Simulation summary

## Nb3 S8 Ti1 in P-3m1
HSE06+D3(BJ) results
remark: doubtful: it includes the strain energy of another functional's geometry
TiS2–NbS2 mixing energy (P-3m1 endmembers as reference): 3.212 meV/atom